At the r2SCAN+D4 level, Ga2Al2P3As [Fmm2] shows a mean clamped-ion dielectric constant of 8.675 and a static refractive index n(0) averaged over directions of 2.945.
At the HSE03 level, orthorhombic CdMgSeS [Pmm2, orthorhombic] shows a computed band gap of 1.46 eV.
At the PET-OMat-S (machine-learned potential) level, hexagonal Pd2Ge [P-62m] (-3% biaxial strain in the (0001) plane) shows a frequency of the lowest Γ-point optical mode (negative values denote imaginary frequencies) of 53.90 cm-1.
According to PBEsol, rhombohedral SnNa₂GeCl₆ [R3, rhombohedral] (-1% [1-100] uniaxial strain) has a volume per atom of 27.6 Å3/atom.
According to PBEsol, tetragonal Zn₂Pd₂La₄BC [I4/mmm, tetragonal] (+2.4% uniaxial deformation along [100], cell otherwise fixed) (remark: without LO-TO splitting) has a top zone-centre optical mode of 803 cm-1.
According to PET-MAD-S 1.6 (machine-learned potential), TaNb3C2P2 [P3m1] has a ΔEf of -0.91 eV atom⁻¹.
At the SOGGA11 level, tetragonal Nb₂SrSi₂C [P4/mmm, tetragonal] shows a bulk modulus of 114 GPa.
According to vdW-DF-cx, tetragonal TaZr₂Si₂ [P4/mbm, tetragonal] has a ΔEf of -0.88 eV atom⁻¹.